compound; symmetry; functional; bulk modulus B0 [GPa]
V2Ru; I4/mmm; PET-OMAD-S (machine-learned potential); 231
rhombohedral Rh3CuLi2S6; #148; DFT-PBEsol; 95
tetragonal ZnNiLa2C; #123; PET-OMat-S (machine-learned potential); 80
GaAl3As3Sb; R3m; DFT-PBEsol; 66
tetragonal GaIn4Sb5; #82; PET-OMat-S (machine-learned potential); 38
rhombohedral Zn2IrSr; #160; DFT-PBEsol; 68
tetragonal Be2SrN2; #140; PET-OMAD-S (machine-learned potential); 105
SrCuSn; P4/nmm; PET-OMat-S (machine-learned potential); 42
Al6AsP3Sb2; P1; DFT-PBEsol; 71
tetragonal CdAu2Zr3; #123; DFT-PBEsol; 123
SrMgZn2Ga2; P-3m1; PET-OMAD-S (machine-learned potential); 49
trigonal MoTiTa2P4; #156; DFT-PBEsol; 199